We ran r2SCAN+rVV10 on the etch step (*Ge)(*GeF)GeF2 + F(g) → (*GeF)GeF3 + *Ge• (F• breaking the Ge-Ge back bond; once the site has reacted with 1 F2) on Ge(110), with one F on each top Ge atom (1.36 nm² cell) and found that its length of the newly formed Ge-F bond in the product is 1.69 Å.